Simulation summary

Calculations on N on S's site in CdBeS2 (space group Pna21) (site 4a at 0.05 0.6 0.66, in the growth that favours it most) with r2SCAN with HSE06 band edges yield a formation energy with the Fermi level at midgap of 1.91 eV.
With r2SCAN with HSE06 band edges, we obtain for N at the O position in tetragonal BaSr₄Au₂O₈ (space group I4/mmm, #139) (in the growth that favours it most) a formation energy with the Fermi level at midgap of 4.44 eV.